Within r2SCAN on HSE06 geometries, Be on Al's site next to interstitial H in wurtzite AlN (P63mc) (charge -1, spin 1/2, about Cs symmetry) (remark: this charge is never the stable one) is found to have a net spin on all the Al atoms of 0.09 electrons, a net spin on all the Be atoms of 0.00 electrons, a net spin on all the H atoms of 0.51 electrons and a net spin on all the N atoms of 0.40 electrons. Zr on Al's site next to interstitial H in α-Al2O3 (R-3c) (charge +1, spin 1/2, about C1 symmetry) was studied in DD-PBE0 on HSE06 geometries (remark: this charge is never the stable one), where its net spin on all the Al atoms equals 0.01 electrons, its net spin on all the H atoms equals 0.55 electrons, its net spin on all the O atoms equals 0.34 electrons and its net spin on all the Zr atoms equals 0.11 electrons. Within PBEsol on HSE06 geometries, Al on Si's site next to Mg on Si's site in 4H-SiC (P63mc) (4H polytype, charge 0, spin 3/2, on the hexagonal site of Si and the quasi-cubic site of Si, about Cs symmetry) is found to have a net spin on all the Al atoms of 0.02 electrons, a net spin on all the C atoms of 2.66 electrons, a net spin on all the Mg atoms of 0.13 electrons and a net spin on all the Si atoms of 0.19 electrons. The Sc-Al pair (Sc_Hf–Al_Hf) in monoclinic HfO2 (P21/c, #14) (spin-1/2 center with charge -1 and roughly C1 symmetry) was studied in r2SCAN on HSE06 geometries (remark: this charge is never the stable one), where its net spin on all the Al atoms equals -0.01 electrons, its net spin on all the Hf atoms equals -0.02 electrons, its net spin on all the O atoms equals 1.02 electrons and its net spin on all the Sc atoms equals 0.01 electrons. Al on Zr's site next to W on Hf's site in HfZrO4 (Pc) (polar orthorhombic phase, Hf and Zr in alternate (001) planes, charge -1, spin 1, about C1 symmetry) was studied in HSE, where its net spin on all the Al atoms equals 0.01 electrons, its net spin on all the Hf atoms equals 0.02 electrons, its net spin on all the O atoms equals 0.40 electrons, its net spin on all the W atoms equals 1.52 electrons and its net spin on all the Zr atoms equals 0.04 electrons. Al on Ge's site next to Hf on Ge's site in α-quartz GeO2 (P3121) (charge 0, spin 1/2, about C1 symmetry) was studied in r2SCAN on HSE06 geometries (remark: HSE06, which gave the structure, may spread the hole too far), where its net spin on all the Al atoms equals -0.01 electrons, its net spin on all the Ge atoms equals -0.01 electrons, its net spin on all the Hf atoms equals -0.01 electrons and its net spin on all the O atoms equals 1.03 electrons. Within HSE, Al on C's site next to Mg on C's site in C (Fd-3m) (charge 0, spin 1/2, about Cs symmetry) is found to have a net spin on all the Al atoms of 0.04 electrons, a net spin on all the C atoms of 0.96 electrons and a net spin on all the Mg atoms of 0.01 electrons. The N-Al pair (N_O–Al_In) in bixbyite In2O3 (Ia-3, #206) (S = 1/2 center of charge 0 and roughly C1 symmetry, on the In site coordinated by 6 O at 2.18 Å on average) was studied in r2SCAN on HSE06 geometries, where its net spin on all the Al atoms equals -0.01 electrons, its net spin on all the In atoms equals 0.00 electrons, its net spin on all the N atoms equals 0.80 electrons and its net spin on all the O atoms equals 0.20 electrons. Within DD-PBE0 on HSE06 geometries, Al on Sn's site next to Al on Sn's site in rutile SnO2 (P42/mnm) (charge 0, spin 1, about C1 symmetry) is found to have a net spin on all the Al atoms of -0.02 electrons, a net spin on all the O atoms of 2.04 electrons and a net spin on all the Sn atoms of -0.02 electrons. Al on B's site next to C on B's site in h-BN (P63/mmc) (at the measured lattice, charge 0, spin 1/2, about C1 symmetry) was studied in DD-PBE0 on HSE06 geometries, where its net spin on all the Al atoms equals 0.02 electrons, its net spin on all the B atoms equals 0.28 electrons, its net spin on all the C atoms equals 0.54 electrons and its net spin on all the N atoms equals 0.16 electrons. The C-Al pair (C_O–Al_Zr) in monoclinic O2Zr (P21/c, #14) (S = 1/2 center of charge +2 and roughly C1 symmetry, on the O site coordinated by 3 Zr at 2.09 Å on average) was studied in PBEsol on HSE06 geometries, where its net spin on all the Al atoms equals 0.03 electrons, its net spin on all the C atoms equals 0.46 electrons, its net spin on all the O atoms equals 0.30 electrons and its net spin on all the Zr atoms equals 0.21 electrons.